First-principles data

crystal & symmetry & system & method & remark & result \\
\hline
IGZO (InGaZnO4) & No. 10 & nearest-neighbor N_O–Si_Ga pair, Ga and Zn ordered in rows, charge +1, spin 1/2, on the O site with 2 Ga and 2 Zn at a mean 2.03 Å, about C1 symmetry, nucleus: In with 6 O at 2.13 to 2.28 Å, 3.26 Å from the atom with the most spin & PBEsol on HSE06 geometries & the sign means little, as η is near 1 & ¹¹⁵In nuclear quadrupole coupling constant 164 MHz \\
polar orthorhombic (Pca21) Hf0.5Zr0.5O2 with Sm on 12.5% of the cation sites and compensating vacancies on 3.12% of the O sites & - & stress-free, one quasi-random Hf14Zr14Sm4O62 cell, single domain, axis 1 the long one and 3 along the polarization as counted from fluorite & LDA & not checked against measurements; the polar phase is strongly distorted & elastic stiffness C11 360 GPa; elastic stiffness C22 422 GPa; elastic stiffness C33 389 GPa; elastic stiffness C23 153 GPa; elastic stiffness C13 110 GPa; elastic stiffness C12 144 GPa \\